Computed values

Q: What does PBE give for NiSrSi$_{2}$O$_{6}$ [C2/c] (on the lattice of CaNiSi2O6) (remark: doubtful)?
A: The mean electron mass is 2.64 electron masses.

Task: estimate the LDA result for cubic calcium titanate (at 3 GPa).
Answer: mean electron mass 0.50 electron masses

Task: estimate the PBEsol result for ordered AlP$_{0.25}$As$_{0.75}$ [Cm] (on the lattice of Ga4PAs3) (remark: doubtful).
Answer: mean electron mass 0.33 electron masses

Q: What does r2SCAN+D3(BJ) give for ordered Na$_{2}$S$_{0.5}$Se$_{0.5}$ [P4/mmm] (-1% biaxial strain in the (001) plane)?
A: The mean electron mass is 0.29 electron masses.